{"compound": "Zr2Ni4GaSb", "space_group": "P-3m1", "system": "(10-10) surface, 3.6 Å film", "method": "r²SCAN", "DOS near EF (about ±0.2 eV) [states/eV per atom]": 0.775}
{"compound": "YCo2Ge2", "space_group": "P4/nmm, No. 129", "method": "HSEsol", "DOS near EF (about ±0.2 eV) [states/eV per atom]": 0.547}
{"compound": "Zr4Zn2S", "space_group": "C2/m, No. 12", "system": "(100) face, film 8.9 angstroms in thickness", "method": "LDA", "DOS near EF (about ±0.2 eV) [states/eV per atom]": 1.127}
{"compound": "Y2ZrZn3", "space_group": "P-3m1, No. 164", "system": "(10-10) face, film 4.2 angstroms in thickness", "method": "PBEsol", "DOS near EF (about ±0.2 eV) [states/eV per atom]": 1.143}
{"compound": "HfFeP", "space_group": "Pnma, No. 62", "system": "(100) face, film 15.5 angstroms in thickness", "method": "r²SCAN+SOC", "DOS near EF (about ±0.2 eV) [states/eV per atom]": 0.628}
{"compound": "Y5Au4Al", "space_group": "P4/mmm, No. 123", "system": "(110) face, film 10.1 angstroms in thickness", "method": "r²SCAN+SOC", "remark": "doubtful", "DOS near EF (about ±0.2 eV) [states/eV per atom]": 0.684}
{"compound": "nickel selenide", "space_group": "P6_3/m, No. 176", "system": "(0001) face, film 7.5 angstroms in thickness", "method": "r²SCAN+rVV10", "DOS near EF (about ±0.2 eV) [states/eV per atom]": 0.756}
{"compound": "YNi2Cu", "space_group": "R-3m, No. 166", "system": "(11-20) face, film 6.1 angstroms in thickness", "method": "PBEsol", "DOS near EF (about ±0.2 eV) [states/eV per atom]": 0.761}
{"compound": "Rh3In", "space_group": "I4/mmm, No. 139", "method": "r²SCAN+SOC", "DOS near EF (about ±0.2 eV) [states/eV per atom]": 0.922, "average vF [10⁵ m/s]": 1.902}
{"compound": "Zr6Zn5In", "space_group": "Immm, No. 71", "system": "(001) face, film 19.6 angstroms in thickness", "method": "HSEsol", "DOS near EF (about ±0.2 eV) [states/eV per atom]": 0.570}
{"compound": "MgRuGa", "space_group": "Amm2, No. 38", "system": "(100) face, film 6.3 angstroms in thickness", "method": "HSE06", "DOS near EF (about ±0.2 eV) [states/eV per atom]": 0.503}
{"compound": "RuFeAl2", "space_group": "Fm-3m, No. 225", "system": "(110) face, film 4.1 angstroms in thickness", "method": "r²SCAN", "DOS near EF (about ±0.2 eV) [states/eV per atom]": 0.815, "DOS spin polarization near EF [%]": -49.35, "maximum local spin moment [μB]": 2.885}
{"compound": "Sr2Ag", "space_group": "I4/mcm, No. 140", "method": "WC", "DOS near EF (about ±0.2 eV) [states/eV per atom]": 0.853}
{"compound": "ScAuIn", "space_group": "P-62m, No. 189", "system": "(10-10) face, film 17.6 angstroms in thickness", "method": "SOGGA", "DOS near EF (about ±0.2 eV) [states/eV per atom]": 0.611}
{"compound": "ScAuZnIn", "space_group": "F-43m, No. 216", "system": "(110) face, film 9.4 angstroms in thickness", "method": "r²SCAN+SOC", "DOS near EF (about ±0.2 eV) [states/eV per atom]": 0.435}
{"compound": "Hf2Ir", "space_group": "I4/mmm", "method": "r²SCAN", "DOS near EF (about ±0.2 eV) [states/eV per atom]": 0.538, "average vF [10⁵ m/s]": 4.407}
{"compound": "Ga2AlNAs2", "space_group": "Cm, No. 8", "method": "r²SCAN+SOC", "DOS near EF (about ±0.2 eV) [states/eV per atom]": 0.018}
{"compound": "CaY2Ru", "space_group": "P4/mmm, No. 123", "method": "r²SCAN+rVV10", "DOS near EF (about ±0.2 eV) [states/eV per atom]": 0.643}
{"compound": "Ag4Cu3", "space_group": "C2/m", "method": "SCAN+rVV10", "DOS near EF (about ±0.2 eV) [states/eV per atom]": 0.270}
{"compound": "CrFe3Ir4", "space_group": "I4/mmm, No. 139", "system": "(100) face, film 9.3 angstroms in thickness", "method": "r²SCAN", "remark": "doubtful: the cells may be in different spin or electronic states, so their differences needn't come from the stated change", "DOS near EF (about ±0.2 eV) [states/eV per atom]": 1.028, "DOS spin polarization near EF [%]": 5.85}
{"compound": "Y3Ru2Zn", "space_group": "P4/mmm, No. 123", "system": "(110) face, film 7.2 angstroms in thickness", "method": "HSEsol", "DOS near EF (about ±0.2 eV) [states/eV per atom]": 0.702}
{"compound": "PdNiSb", "space_group": "F-43m", "system": "(110) surface, 6.2 Å film", "method": "HSE06", "DOS near EF (about ±0.2 eV) [states/eV per atom]": 0.509}
{"compound": "NbW2S4Te2", "space_group": "Cm", "system": "sheet, 2 layers", "method": "HSEsol", "DOS near EF (about ±0.2 eV) [states/eV per atom]": 0.264}
{"compound": "Fe4ZnGa", "space_group": "C2/m, No. 12", "method": "r²SCAN+SOC", "DOS near EF (about ±0.2 eV) [states/eV per atom]": 0.332, "maximum local spin moment [μB]": 2.540, "magnitude of the largest atomic orbital magnetic moment [μB]": 0.044}